{"formula": "Ga5In2P7", "sg": "Cm", "case": "Cd substituting for In (Cd_In) (site 2 of 2), on 1 of 4 sublattice sites", "xc": "DFT-HSE06", "remark": "doubtful: it includes the strain energy of another functional's geometry", "energy of substitution [eV]": 1.30}
{"formula": "Au3La3Sb4", "sg": "I-43d", "case": "Hg substituting for Au (Hg_Au), on 1 of 12 sublattice sites", "xc": "DFT-r2SCAN", "remark": "doubtful", "energy of substitution [eV]": 1.25}
{"formula": "thortveitite-type scandium pyrogermanate", "case": "Be substituting for Ge (Be_Ge), on 1 of 6 sublattice sites", "xc": "MACE-MPA-0 (machine-learned potential)", "energy of substitution [eV]": 1.85}
{"formula": "PtCo5Fe6", "sg": "P-3m1", "case": "Ni substituting for Fe (Ni_Fe) (next to 8 Co and 6 Fe), on 1 of 18 sublattice sites", "xc": "DFT-r2SCAN", "energy of substitution [eV]": 0.54}
{"formula": "cuprite cuprous oxide", "case": "Cr substituting for Cu (Cr_Cu), on 1 of 16 sublattice sites", "xc": "DFT-HSE06", "remark": "doubtful: it includes the strain energy of another functional's geometry", "energy of substitution [eV]": -0.64}
{"formula": "TiRu2PbO6", "sg": "R3", "case": "Sn substituting for Pb (Sn_Pb), on 1 of 4 sublattice sites", "xc": "DFT-r2SCAN", "energy of substitution [eV]": -0.34}
{"formula": "Al6CuRu3", "sg": "C2", "case": "Fe substituting for Cu (Fe_Cu), on 1 of 4 sublattice sites", "xc": "SevenNet-0 (machine-learned potential)", "energy of substitution [eV]": -0.15}
{"formula": "SnAg2MgTe4", "sg": "I-4", "case": "Si substituting for Sn (Si_Sn), on 1 of 5 sublattice sites", "xc": "DFT-PBEsol", "energy of substitution [eV]": 0.32}
{"formula": "L21 SnNiRh2", "case": "Cu substituting for Ni (Cu_Ni), on 1 of 8 sublattice sites", "xc": "PET-OMat-S (machine-learned potential)", "energy of substitution [eV]": -0.40}
{"formula": "Nb5As4", "sg": "I4/m", "case": "vanadium substituting for Nb (12-fold site), on 1 of 15 sublattice sites", "xc": "MACE-MPA-0 (machine-learned potential)", "energy of substitution [eV]": 0.40}
{"formula": "GaCuBe2Te4", "sg": "I-42m", "case": "In substituting for Ga (In_Ga), on 1 of 4 sublattice sites", "xc": "DFT-HSE06", "remark": "doubtful: it includes the strain energy of another functional's geometry", "energy of substitution [eV]": 0.18}
{"formula": "TeAsI", "sg": "C2/m", "case": "P substituting for As (P_As), on 1 of 12 sublattice sites", "xc": "MACE-MPA-0+D3(BJ) (machine-learned potential)", "energy of substitution [eV]": 0.54}